amorphous In-Ga-Zn oxide (In:Ga:Zn = 3:1:1), O atom (of those within 4 Å) whose 1s level changes most at an O vacancy (charge 0) by r2SCAN with a full core hole (remark: such values missed their lab check; a learned potential made the glass; some sites may ionize in a larger cell; some sites aren't minima in HSE06; some sites include a lasting rearrangement of the glass) → 1σ dispersion of the change in X-ray absorption centroid position at the oxygen K edge over 31 sites 0.21 eV, ⟨ΔE_centroid⟩ (O K-edge XAS, same atom with defect minus without, mean over the 3 sites bonded to 2 In and 1 Ga) 0.09 eV, per-atom defect-induced shift of the O K-edge centroid, averaged over the 3 O sites coordinated by 2 In, 1 Ga and 1 Zn -0.13 eV, average defect-induced shift in the spectral centroid of the O K edge, same atom with and without the defect, for the 6 absorbing sites bonded to 3 In -0.13 eV, ⟨ΔE_centroid⟩ (O K-edge XAS, same atom with defect minus without, mean over the 4 sites bonded to 3 In and 1 Ga) -0.24 eV, per-atom defect-induced shift of the O K-edge centroid, averaged over the 3 O sites coordinated by 1 In, 1 Ga and 2 Zn -0.03 eV